DFT results

C14H14N4O6 [P-1]; r2SCAN+rVV10; avg. Bader charge (C) 0.35 e; avg. Bader charge (H) 0.08 e; avg. Bader charge (O) -0.70 e; avg. Bader charge (N) -0.45 e
triclinic C₃H₁₂B₅NO₁₀ [P1̄, #2]; r2SCAN+rVV10; avg. Bader charge (C) 0.05 e; avg. Bader charge (H) 0.37 e; avg. Bader charge (B) 2.43 e; avg. Bader charge (O) -1.56 e; avg. Bader charge (N) -1.16 e
orthorhombic YNi₅Ga₇ [Imm2, #44]; r²SCAN; avg. Bader charge (Y) 1.65 e; avg. Bader charge (Ni) -0.41 e; avg. Bader charge (Ga) 0.06 e
monoclinic MnNi₄Ge [C2/m, #12]; r²SCAN; avg. Bader charge (Mn) 0.68 e; avg. Bader charge (Ni) -0.17 e; avg. Bader charge (Ge) 0.01 e
RbYSnCl6 [P312]; r2SCAN+rVV10; avg. Bader charge (Rb) 0.88 e; avg. Bader charge (Y) 2.18 e; avg. Bader charge (Sn) 1.37 e; avg. Bader charge (Cl) -0.74 e
tetragonal CaLaAg [I4mm, #107]; r²SCAN; avg. Bader charge (Ca) 1.19 e; avg. Bader charge (La) 0.45 e; avg. Bader charge (Ag) -1.63 e
tetragonal Sr₅PdAu₂ [I4/mcm, #140]; r²SCAN; avg. Bader charge (Sr) 1.19 e; avg. Bader charge (Pd) -2.40 e; avg. Bader charge (Au) -1.70 e
orthorhombic YRhAgAu [Pmmm, #47]; r²SCAN; avg. Bader charge (Y) 1.73 e; avg. Bader charge (Rh) -0.69 e; avg. Bader charge (Ag) -0.21 e; avg. Bader charge (Au) -0.83 e
orthorhombic ordered Cs₁.₅Na₀.₅Re₃C₃N₃S₄ [Pmna, #53]; r²SCAN; avg. Bader charge (Cs) 0.90 e; avg. Bader charge (Na) 0.91 e; avg. Bader charge (Re) 1.03 e; avg. Bader charge (C) 0.72 e; avg. Bader charge (N) -1.46 e; avg. Bader charge (S) -0.68 e
tetragonal MnRuZn₂ [I4/mmm, #139]; r²SCAN; avg. Bader charge (Mn) 0.64 e; avg. Bader charge (Ru) -0.72 e; avg. Bader charge (Zn) 0.04 e
orthorhombic BaAuGa₂Sn [Imm2, #44]; r²SCAN; avg. Bader charge (Ba) 1.27 e; avg. Bader charge (Au) -1.11 e; avg. Bader charge (Ga) -0.07 e; avg. Bader charge (Sn) -0.02 e
tetragonal Ba₂S₃ [I4₁md, #109]; r2SCAN+rVV10; avg. Bader charge (Ba) 1.46 e; avg. Bader charge (S) -0.97 e
tetragonal AgSn₄ [P4/nbm, #125]; r²SCAN; avg. Bader charge (Ag) -0.40 e; avg. Bader charge (Sn) 0.10 e
hexagonal SrCo₂Al₉ [P6/mmm, #191]; r²SCAN; avg. Bader charge (Sr) 1.37 e; avg. Bader charge (Co) -5.25 e; avg. Bader charge (Al) 1.02 e
tetragonal ThNBr [P4/nmm, #129]; r2SCAN+rVV10; avg. Bader charge (Th) 2.45 e; avg. Bader charge (N) -1.71 e; avg. Bader charge (Br) -0.74 e
rhombohedral Ca₃Pt₆SiB₂ [R3̄m, #166]; r²SCAN; avg. Bader charge (Ca) 1.40 e; avg. Bader charge (Pt) -0.84 e; avg. Bader charge (Si) 0.18 e; avg. Bader charge (B) 0.31 e
SrPd2As2 [I4/mmm]; r²SCAN; avg. Bader charge (Sr) 1.42 e; avg. Bader charge (Pd) -0.32 e; avg. Bader charge (As) -0.39 e
triclinic C₄₀H₂₀F₁₀O₆ [P1̄, #2]; r2SCAN+rVV10; avg. Bader charge (C) 0.31 e; avg. Bader charge (H) 0.07 e; avg. Bader charge (O) -1.17 e; avg. Bader charge (F) -0.67 e
tetragonal Sc₅Sn₃ [I4/mcm, #140]; r²SCAN; avg. Bader charge (Sc) 1.28 e; avg. Bader charge (Sn) -2.13 e
tetragonal Ti₂Fe₂CoRhGa₂ [P4̄m2, #115]; r²SCAN; avg. Bader charge (Ti) 1.39 e; avg. Bader charge (Fe) -0.46 e; avg. Bader charge (Co) -0.79 e; avg. Bader charge (Rh) -1.23 e; avg. Bader charge (Ga) 0.08 e
monoclinic Al(SeH)Se [Pm, #6]; r2SCAN+rVV10; avg. Bader charge (Al) 2.22 e; avg. Bader charge (H) 0.03 e; avg. Bader charge (Se) -1.13 e
orthorhombic Sc₆CrRh₅ [Immm, #71]; r²SCAN; avg. Bader charge (Sc) 1.54 e; avg. Bader charge (Cr) -0.35 e; avg. Bader charge (Rh) -1.78 e
monoclinic La₈Co₂Ir [C2/m, #12]; r²SCAN; avg. Bader charge (La) 0.66 e; avg. Bader charge (Co) -1.64 e; avg. Bader charge (Ir) -1.99 e
orthorhombic TiPdPt [Pnma, #62]; r²SCAN; avg. Bader charge (Ti) 1.59 e; avg. Bader charge (Pd) -0.54 e; avg. Bader charge (Pt) -1.05 e